Simulation summary

We ran OFR2 on a (1 1 0)-oriented surface of V2MoSi (Ama2, #40) (t_film = 9.6 Å) and found that its density of states within about 0.2 eV of the Fermi level is 0.933 states/eV per atom.
When ZrTaNb6 (Amm2, #38) is calculated with DFT (PBEsol), the density of states within about 0.4 eV of the Fermi level is 1.436 states/eV per atom.
We ran MACE-MPA-0 (machine-learned potential) on a neutral platinum vacancy defect (Vac_Pt) (10-fold site) in Ca2Pt6Si3 (P31m, #157) (vs. pure elements, 33 atoms/cell) and found that its formation energy is 1.49 eV.
When CdZn6S7 (R3m) is calculated with hybrid DFT (HSE06), the calculated widest gap near the Fermi level is 2.764 eV and the calculated gap between filled and empty levels is 2.764 eV.
When a (0 0 1)-oriented surface of Hf2Ir (I4/mmm, #139) (t_film = 20.8 Å) is calculated with DFT (r2SCAN), the mean distance to the nearest neighbour is 2.790 Å, the distance between the film's outermost nuclei is 19.04 Å and the shortest distance between two atoms is 2.673 Å.
We ran DFT (PBEsol) on TiCo6Si5 (P2/m) and found that its density of states within about 0.4 eV of the Fermi level is 0.703 states/eV per atom, its spin polarisation near the Fermi level is -3.38 % and its largest spin moment on one atom is 0.487 μB.
We ran hybrid DFT (HSE06) on Na2Ta2SeS3 (P3m1, #156) and found that its mean electron effective mass is 0.47 m_e.
When a (1 1 0)-oriented surface of zinc-blende CdSe (F-43m, #216) (t_film = 10.8 Å) is calculated with DFT (r2SCAN), the surface energy is 0.37 J/m2.
We ran DFT (LDA) on the (001) surface of MoNi2 (I4/mmm) (5.4 Å film) and found that its work function is 4.44 eV.
When a neutral Cu interstitial in Sr2MnSi2O7 (P-421m) (48-atom cell, from the pure elements) is calculated with r2SCAN+rVV10 (remark: doubtful: it includes the strain energy of another functional's geometry), the formation energy is 3.12 eV.
We ran DFT (PBEsol) on the (110) surface of RhZnSb (F-43m) (17.1 Å film) and found that its density of states within about 0.2 eV of the Fermi level is 0.580 states/eV per atom.
We ran TM on Pb substituting for Bi in Mg2InBi (P4/mmm) (1 in 8) and found that its density of states within about 0.4 eV of the Fermi level is 0.406 states/eV per atom.
We ran r2SCAN+D4 on a (0 1 0)-oriented surface of Ag5Al (Cmmm, #65) (t_film = 6.0 Å) and found that its density of states within about 0.2 eV of the Fermi level is 0.359 states/eV per atom.
We ran DFT (PBEsol) on a nickel atom occupying a rhodium lattice site (Ni_Rh) (12-fold site) in LaSc2Rh9 (C2/m, #12) (1 out of 27) and found that its substitution energy is -0.10 eV.
When a hydrogen atom occupying an oxygen lattice site (H_O) (site 2 of 4) in YTiSi2O7 (C2, #5) (4.76% H substitution) is calculated with HSEsol, the calculated widest gap near the Fermi level is 2.759 eV, the calculated gap between filled and empty levels is 1.493 eV, the net spin moment of the cell is 4 μB and the largest spin moment on one atom is 1.293 μB.
When an iridium atom occupying a zinc lattice site (Ir_Zn) in zinc-blende ZnS (F-43m, #216) (1 out of 16) is calculated with DFT (r2SCAN), the net spin moment of the cell is 3 μB and the largest spin moment on one atom is 1.746 μB.